Computed values

PBE predicts that Sn2GeSi5 (Cm) (remark: without LO-TO splitting) has a top zone-centre optical mode of 428 cm-1. SevenNet-0 (machine-learned potential) gives Mn2Co3Pt (Cmmm) (remark: without LO-TO splitting) a top zone-centre optical mode of 247 cm-1.